Simulation summary

| formula | space group | functional | remark | result | expt. |
|---|---|---|---|---|---|
| Al$_3$CoTa$_2$ | P6$_3$/mmc, No. 194 | PET-OMat-S (machine-learned potential) | - | shear modulus (Hill average) 109.6 GPa; Young's modulus (Hill average) 268.7 GPa; elastic constant C11 295.3 GPa; elastic constant C12 77.90 GPa; elastic constant C13 105.7 GPa; elastic constant C33 305.0 GPa | - |
| NiAs-type AlAs | P6$_3$/mmc, No. 194 | r2SCAN meta-GGA | - | shear modulus (Hill average) 41.79 GPa; Young's modulus (Hill average) 109.2 GPa; elastic constant C11 160.4 GPa; elastic constant C12 63.19 GPa; elastic constant C13 54.43 GPa; elastic constant C33 179.6 GPa | AlAs (F-43m): shear modulus 42.4 GPa, Young's modulus 116 GPa |
| GaPt$_4$Sn$_5$Y$_4$ | P1, No. 1 | PET-MAD-S 1.6 (machine-learned potential) | - | shear modulus (Hill average) 39.37 GPa; Young's modulus (Hill average) 104.1 GPa; highest zone-centre vibration of the computed cell 185.2 cm⁻¹; energy of mixing from Y2Pt2Ga3 and Y2Pt2Sn3 in the C2/m structure 0.992 meV/atom; Poisson's ratio (Hill average) 0.322; longitudinal speed of sound in a polycrystal 3.915 km/s | - |
| AgAuPd$_{16}$ | C2/m, No. 12 | EAM (force field) | - | shear modulus (Hill average) 45.57 GPa; Young's modulus (Hill average) 126.4 GPa; highest zone-centre vibration of the computed cell 208.6 cm⁻¹; energy of mixing from Pd8Au and Pd8Ag in the I4/mmm structure -0.745 meV/atom; Poisson's ratio (Hill average) 0.387; longitudinal speed of sound in a polycrystal 4.460 km/s | - |
| GeSc2Te4 | I-4 | r2SCAN meta-GGA | - | shear modulus (Hill average) 4.34 GPa; Young's modulus (Hill average) 12.10 GPa; elastic constant C11 24.28 GPa; elastic constant C12 16.73 GPa; elastic constant C13 16.10 GPa; elastic constant C33 26.24 GPa | - |
| ordered WMo$_2$Al$_{0.5}$Ga$_{0.5}$ | Pmmm, No. 47 | PET-OMAD-S (machine-learned potential) | - | shear modulus (Hill average) 127.7 GPa; Young's modulus (Hill average) 324.8 GPa; highest zone-centre vibration of the computed cell 348.7 cm⁻¹; energy of mixing from WMo2Al and WMo2Ga in the P42/mmc structure -0.985 meV/atom; Poisson's ratio (Hill average) 0.272; longitudinal speed of sound in a polycrystal 5.886 km/s | - |
| cesium indium vanadium chloride (CsInVCl6) | P312, no. 149 | MACE-MPA-0 (machine-learned potential) | not the ground state | shear modulus (Hill average) 6.09 GPa; Young's modulus (Hill average) 15.95 GPa; elastic constant C11 29.20 GPa; elastic constant C12 12.06 GPa; elastic constant C13 7.70 GPa; elastic constant C33 17.44 GPa | - |
| MgNi$_2$Si$_2$ | I4/mmm, No. 139 | MACE-MPA-0 (machine-learned potential) | - | shear modulus (Hill average) 25.06 GPa; Young's modulus (Hill average) 69.79 GPa; elastic constant C11 151.2 GPa; elastic constant C12 69.43 GPa; elastic constant C13 93.08 GPa; elastic constant C33 170.2 GPa | - |
| O$_5$Ta$_2$ | C2/m, No. 12 | DFT (PBEsol) | - | shear modulus (Hill average) 24.39 GPa; Young's modulus (Hill average) 65.24 GPa; Poisson's ratio (Hill average) 0.337; longitudinal speed of sound in a polycrystal 4.120 km/s; transverse speed of sound in a polycrystal 2.042 km/s; elastic Debye temperature 260.8 K | O5Ta2 (amorphous): Young's modulus 140 GPa (500 nm thick deposited film, nanoindentation); O5Ta2 (phase not stated): shear modulus 58 GPa (effective C44 of textured sputtered film, surface acoustic waves), Poisson's ratio 0.23 (deposited film), longitudinal speed of sound 4.8 km/s (textured sputtered film, surface acoustic waves), transverse speed of sound 2.6 km/s (textured polycrystalline sputtered film) |
| LiTlSSe | I212121 | DFT (PBEsol) | - | shear modulus (Hill average) 13.03 GPa; Young's modulus (Hill average) 34.57 GPa; Poisson's ratio (Hill average) 0.327 | - |
| Co2PtPd | P4/nmm | EAM (force field) | - | shear modulus (Hill average) 60.97 GPa; Young's modulus (Hill average) 166.2 GPa; elastic constant C11 311.9 GPa; elastic constant C12 140.7 GPa; elastic constant C13 182.4 GPa; elastic constant C33 211.5 GPa | - |
| Sr2MgSn | Fm-3m | DFT (PBEsol) | - | shear modulus (Hill average) 17.11 GPa; Young's modulus (Hill average) 42.86 GPa; elastic constant C11 38.99 GPa; elastic constant C12 23.83 GPa; elastic constant C44 29.24 GPa; Poisson's ratio (Hill average) 0.253 | - |
| Al$_2$Co$_3$Cu | P4/mmm, No. 123 | PET-OMat-S (machine-learned potential) | - | shear modulus (Hill average) 93.08 GPa; Young's modulus (Hill average) 236.5 GPa; elastic constant C11 236.8 GPa; elastic constant C12 141.4 GPa; elastic constant C13 135.2 GPa; elastic constant C33 249.5 GPa | - |
| InPt$_2$Y | P2$_1$/m, No. 11 | DFT (PBEsol) | - | shear modulus (Hill average) 35.32 GPa; Young's modulus (Hill average) 97.17 GPa; Poisson's ratio (Hill average) 0.376; longitudinal speed of sound in a polycrystal 3.759 km/s; transverse speed of sound in a polycrystal 1.679 km/s; elastic Debye temperature 208.9 K | - |
| MoWZr$_3$ | Cmcm, No. 63 | PET-MAD-S 1.6 (machine-learned potential) | - | shear modulus (Hill average) 14.86 GPa; Young's modulus (Hill average) 42.31 GPa; highest zone-centre vibration of the computed cell 193.4 cm⁻¹; energy of mixing from Zr3W2 and Zr3Mo2 in the I4/mmm structure 4.567 meV/atom; Poisson's ratio (Hill average) 0.424; longitudinal speed of sound in a polycrystal 3.488 km/s | - |
| AsMoP | P1, No. 1 | PET-OMat-S (machine-learned potential) | - | shear modulus (Hill average) 97.85 GPa; Young's modulus (Hill average) 241.9 GPa; highest zone-centre vibration of the computed cell 408.2 cm⁻¹; energy of mixing from MoP2 and MoAs2 in the Cmc21 structure 17.81 meV/atom; Poisson's ratio (Hill average) 0.236; longitudinal speed of sound in a polycrystal 6.366 km/s | - |